1. sp²-hybridized amorphous BN, one N2 molecule, at one cell's bottleneck, in a ring of 8 B and 8 N atoms, centred 2.1 Å from the nearest atom of the undisturbed glass, closest contact N to B 1.97 Å: r2SCAN+rVV10 (remark: the glass is a bond-switching model; for the intact gas, which may also react with the glass) hop length d over the migration barrier 3.1 Å, maximum net host-atom displacement Δr$_{max}$ for the jump 0.3 Å, ΔE‡ for that one hop from the shallower to the deeper site (coarser settings) 0.01 eV, diffusion barrier of that individual hop from its more stable site, with coarser settings 1.57 eV
2. hydroxylated (0001) surface of α-Al$_{2}$O$_{3}$ with a bridging OH density of 15.3 nm⁻², O atom (in a molecule with no bond to the surface; bonded to H and C; accepting 2 H bonds from O, donating an H bond to O) of intact adsorbed iPrOH, coverage 0.73 per nm²: r2SCAN on r2SCAN+rVV10 geometries Bader charge on O in the ground state -1.25 e, q$_{Bader}$(O) with the core hole (hole charge included) -0.74 e, number of electrons gained by the adsorbate on core-hole formation from Bader analysis, which overestimates the charge transfer 0.12
3. reaction Mo(CH3NCH2)(N(CH3)2)3* → Mo(N(CH3)2)3* + CH3NCH2* on Mo(110): rev-vdW-DF2 molybdenum-nitrogen distance in the activated complex (bond being broken) 2.96 Å, rigid-slab imaginary frequency at the first-order saddle point, given as a positive number 143 1/cm, net Bader charge of the adsorbate at the transition state -1.20 e, ΔZPE‡ (forward) 0.00 eV
4. amorphous In-Ga-Zn oxide (In:Ga:Zn = 2:1:2), O atom (bonded to 3 In and 1 Zn at 2.03 to 2.27 Å), defect-free, quenched sample 4: LAK on r2SCAN geometries (remark: such values missed their lab check; a learned potential made the glass) nuclear quadrupole coupling constant C_Q of ¹⁷O -2.95 MHz
5. amorphous In-Ga-Zn-O (In:Ga:Zn = 1:3:2), Ga atom (bonded to 4 O at 1.85 to 1.87 Å), defect-free, quenched sample 1: LAK on r2SCAN geometries (remark: such values missed their lab check; a learned potential made the glass) C_Q(⁷¹Ga) 22.1 MHz
6. a Si dangling bond (backed by three O) near the interface of SiO2 on Si(001) (model 2), 2.6 Å into the amorphous SiO2 from interface 1, total charge 0, reaction: Si-H + H2O → Si-OH + H2: DFT-HSE06 (remark: one path at one site in one model; not checked against measurements) initial-state energy E$_{IS}$ referenced to the isolated neutral passivated dangling bond and H$_{2}$O(g) -0.12 eV, transition-state energy relative to the isolated neutral passivated site and gas-phase H$_{2}$O 1.77 eV
7. bimolecular oxidative-addition reaction between Ru(CH$_{2}$CHCHCH$_{2}$)(CO)$_{2}$(g) and H$_{2}$(g) producing RuH$_{2}$(CH$_{2}$CHCHCH$_{2}$)(CO)$_{2}$(g): r2SCAN-D4 on a saddle from the learned potential OrbMol-v2 (remark: not checked against measurements; DFT didn't confirm this saddle) electronic energy of the transition structure in step 2 of the 2-step singlet mechanism referenced to the isolated reactants -60.2 kJ mol⁻¹
8. pristine (001) facet of C54-type TiSi$_{2}$, surface Si atom (bonded to 2 Si and 4 Ti, and to Si of the adsorbate; 0.2 Å below the adsorbate-free surface's top heavy atom) beside intact adsorbed trisilylamine, coverage 0.64 per nm²: r2SCAN ΔSCF on r2SCAN+rVV10 geometries (remark: its lab check passed, but had no case like this; the thin slab distorts; the surface is metastable, as it has a lower form; at best metastable, as a reacted form is lower; a bond of the surface opens) Fermi-referenced Si 2p3/2 XPS binding energy calibrated to a single measured peak 98.94 eV, ΔBE(Si 2p3/2) vs. the substrate peak -0.03 eV, initial-state term of ΔE$_{B}$(Si 2p3/2) relative to the substrate line 0.09 eV, final-state relaxation term in BE(Si 2p3/2) − BE(substrate Si 2p3/2) -0.12 eV
9. Zr(NMe2)4 adsorbed on bare amorphous InGaZnO4, coverage 0.86 per nm², intact: rev-vdW-DF2//r2SCAN+rVV10 (remark: not checked against measurements; partly dissociated, with a bond stretched by over 18%; one small patch, and a learned potential made the glass) E$_{ads}$ (negative for stable adsorption) -3.59 eV
10. GeO$_{2}$/Ge(001) (model 2), Ge atom (bonded to 2 O at 1.83 to 1.85 Å and 1 Ge at 2.64 Å; 0.0 Å from the defect's centre; 1.5 Å into the amorphous GeO2 from the interface) at a Ge dangling bond (backed by two O and one Ge) (charge -1; 1.5 Å into the amorphous GeO2 from the interface) in a stack: HSE06 ΔSCF (remark: atoms' shifts narrowly missed their lab check; one small model of the interface) ΔBE (Ge 2p, same atom, with defect minus without) -1.47 eV
11. (100) facet of LiF, reaction Li* + F* + Al(CH3)3(g) → Li(CH3)* + AlF(CH3)2(g) at a top Li atom (originally bonded to 5 F), 1.18 nm² cell: rev-vdW-DF2//r2SCAN+rVV10 (remark: not checked against measurements) ΔE$_{rxn}$ for the ligand-uptake step 1.48 eV
12. beta-Ga2O3 in C2/m, Al migration by the interstitial mechanism, path: the lowest for long-range travel along one line, charge +3: DFT-HSE06 (remark: a rival form or path lies close; not checked against measurements) migration volume ΔV$_{m}$ = ∂E$_{m}$/∂P -0.2 Å^3, dE_m/dε for in-plane biaxial strain, (001) plane (ε > 0 in tension) -27 meV/%, strain sensitivity of the diffusion (migration) barrier, ∂E$_{m}$/∂ε, uniaxial stress along [100], tension positive 33 meV/%
13. free-standing ZrO$_{2}$ slab (parent phase: polar orthorhombic Pca21, orientation: (101), cation layers: 12), polar axis c, with 1 × (F⁻ added on the positive face and O replaced by F on the negative face) per 37 Å² cell: r2SCAN+rVV10 (remark: not checked against measurements) (d_7,8 − d$_{bulk}$)/d$_{bulk}$ for cation planes numbered from the +P face -0.3 %, (d_8,9 − d$_{bulk}$)/d$_{bulk}$ for cation planes numbered from the +P face 0.7 %, (d_9,10 − d$_{bulk}$)/d$_{bulk}$ for cation planes numbered from the +P face -1.6 %, (d_10,11 − d$_{bulk}$)/d$_{bulk}$ for cation planes numbered from the +P face 5.8 %, (d_11,12 − d$_{bulk}$)/d$_{bulk}$ for cation planes numbered from the +P face -9.6 %
14. tetragonal AlTiN$_{2}$ in I4$_{1}$/amd, interstitial H (H$_\text{i}$), under 1 bar of H2, if no compound forms: r2SCAN+rVV10 on rescaled r2SCAN geometries (remark: not checked against measurements) log₁₀ solubility of H (H/host atomic ratio) at 100 °C -38.9, log₁₀ solubility of H (H/host atomic ratio) at 400 °C -23.1, log₁₀ solubility of H (H/host atomic ratio) at 800 °C -15.8
15. perovskite SrTiO$_{3}$ with 2 substitutional Sc_Ti and 1 V_O in 4 formula units, lowest arrangement found, stress-free, space group Cm: r2SCAN+rVV10 (remark: not checked against measurements) O character of the VBM 0.97, Ti character of the CBM 0.74, Sc character of the CBM 0.17, O character of the CBM 0.05, Sr character of the CBM 0.05
16. cubic RuSi in Pm-3m, off-center substitutional B at the Si site: r2SCAN + defect scattering theory (remark: not checked against measurements) residual resistivity per atomic percent in the dilute limit 2.66 μΩ cm per at.%